Calculated properties

With r²SCAN+rVV10, we obtain for the etch step (*Si)GeH(OH)2 + H(g) → *Si• + GeH2(OH)2(g) (H• breaking the last Ge-Si back bond, from the Ge side) on hydrogen-terminated silicon (111) with one Si-H bond per top-layer atom (1.15 nm² surface cell) (remark: this method missed its lab check on barriers; for an etchant aimed at that atom, though a free one may go elsewhere; no saddle was found; semilocal DFT tends to lower or remove radicals' barriers) a forward barrier from the starting geometry of the path of 0.00 eV and an effective activation energy Ea,eff (largest rise from any state to any subsequent state, desorption included) of 0.23 eV.

Calculations on gaseous LaO(OH) (name: hydroxooxolanthanum) with G0W0@ωB97X-D3(BJ)//ωB97X-D3(BJ) (remark: not checked against measurements) yield an EB of occupied level 7 (numbered from the HOMO, degenerate levels grouped) of 25.1 eV, an EB of occupied level 8 (numbered from the HOMO, degenerate levels grouped) of 27.7 eV and an EB of occupied level 9 (numbered from the HOMO, degenerate levels grouped) of 28.7 eV.

With PBEsol ΔSCF on r²SCAN+rVV10 geometries, we obtain for an O atom (bonded to C; one of 2 alike) of intact adsorbed dicobalt hexacarbonyl tert-butylacetylene on clean Mo(110) (0.65 nm⁻² coverage) (remark: not checked against measurements; partly dissociated, with a bond stretched by over 18%; a charge-transfer final state, so the main line may lie higher) a ΔEB(O 1s) + Φ(adsorbate-free surface), relative to gaseous Co2(CO)6(HC≡CtBu), O bonded to C of -2.18 eV.

With harmonic transition-state theory on optB88-vdW//rev-vdW-DF2, we obtain for the Cu(111) surface reaction CpH_ads → Cp_ads + H_ads (remark: the same calculation in rev-vdW-DF2 missed its lab check on barriers) a log10(kf/s⁻¹) at 200 °C of 7.1, a log10(kf/s⁻¹) at 300 °C of 8.1, a log10(kf/s⁻¹) at 400 °C of 8.9, a 300 °C reverse rate constant per site at unit coverages, log10(k/s⁻¹) of 4.1 and a common logarithm of the reaction probability per molecule striking the surface from the gas at 300 °C of -3.7.